Simulation summary

At the r²SCAN level, Ca(SCN)2 (C2/c) (at 300 K) shows a median free path (heat carriers) of 8.0 nm.
According to r²SCAN, Ca$_{2}$IrAgC (P4/mmm) has a quadrupole coupling size (Ir) of 1765 MHz, a highest NQR line (Ir) of 882 MHz, a field gradient Vzz (Ag) of 0.41 ×10²¹ V/m² and a field gradient's asymmetry (Ag) of 0.00.
According to r2SCAN+rVV10, CuHgI$_{3}$ (C2/m) has a field gradient Vzz (Hg) of -16.4 ×10²¹ V/m² and a field gradient's asymmetry (Hg) of 0.99.
At the r²SCAN level, Mg$_{4}$AuGe (P4/mmm) shows a quadrupole coupling size (Au) of 94.5 MHz and a highest NQR line (Au) of 47.3 MHz.
According to r2SCAN+U, kieserite-type MnSeO$_{4}$·H$_{2}$O (at 300 K) has a frequency below which heat is carried in 100 nm grains (90%) of 196 cm-1.
At the r²SCAN level, WCo2 (P63/mmc) shows a spin wave stiffness of 750 meV Å² and an exchange stiffness of 28 pJ/m.
At the r2SCAN shifted to the HSE06 gap level, TlPdTc$_{2}$O$_{8}$ (P-1) shows a calculated onset above band gap of 0.01 eV, an onset of direct absorption at 10 per μm of 1.40 eV, a direct absorption at 589 nm of 22 per μm and an efficiency of an ideal solar cell 0.5 μm thick by direct absorption of 32.9 %.
At the DD-RSH-CAM level, Ti on Sr's site in Sr2TiO(PO4)2 (Cc) (site 4a at 0 0.38 0.5) (remark: further charges may be stable) shows a transition level above valence band (+2/+1) of 2.79 eV, a transition level below conduction band (+2/+1) of 3.76 eV and a transition level below conduction band (+1/0) of 1.39 eV.
According to r²SCAN, gold-197 Mössbauer spectra of LaPd$_{8}$Au$_{4}$ (I4/mmm) has a quadrupole splitting (Au) of 1.39 mm/s, a field gradient Vzz (Au) of 12.1 ×10²¹ V/m² and a field gradient's asymmetry (Au) of 0.71.
At the r2SCAN + spin-orbit coupling level, holes in Sr2CuZn2P3 (P63/mmc) (remark: The undoped crystal's own electrons and holes change the coefficient by 10 μV/K or more up to 10¹⁹ per cm³ at 600 K and up to 10²⁰ at 900 K, and the second set's often at heavier doping and lower temperature too. Those values hang on the gap, and on giving electrons and holes the same relaxation time. r2SCAN usually makes a gap too narrow. HSE06 gives these bands a gap of 0.81 eV) shows a Seebeck coefficient at 900 K (doping 1e+18 per cm³) of 32 μV/K.
At the r2SCAN+rVV10 shifted to the HSE06 gap level, C$_{49}$H$_{26}$ (P1) shows an onset of direct absorption at 10 per μm of 3.02 eV and a direct absorption at 589 nm of 1.0 per μm.
According to r²SCAN, MgIr$_{4}$Zn$_{8}$ (I4/mmm) has a quadrupole coupling size (Ir) of 608 MHz and a highest NQR line (Ir) of 307 MHz.
According to r2SCAN+rVV10, 413 MAX phase AlTi$_{4}$N$_{3}$ (0001)/pyrite-type PdSb$_{2}$ (111) has a work of separation of 3.24 J/m² and a contact potential of 0.30 eV.
At the HSE06 + spin-orbit coupling level, Hf$_{3}$Ir$_{5}$B$_{2}$ (P4/mbm) shows a undoped Seebeck coefficient (c, 600 K) of -1 μV/K and a undoped Seebeck coefficient (c, 900 K) of -2 μV/K.
At the r2SCAN shifted to the HSE06 gap level, Li$_{2}$HgAlF$_{8}$ (Cmmm) shows a direct absorption at 589 nm of 43 per μm.
According to HSE06 + spin-orbit coupling, Cu$_{2}$GeO$_{3}$ (Cc) has a undoped Seebeck coefficient (900 K) of -731 μV/K.